formula, symmetry, case, theory, result
VNBr, Cmmm, lattice fixed to that of TaNBr, DFT (PBE), calculated band gap 0.00 eV
K₃LiVO₄, C2/c, -, PBE+U, ΔH_f -1.96 eV per atom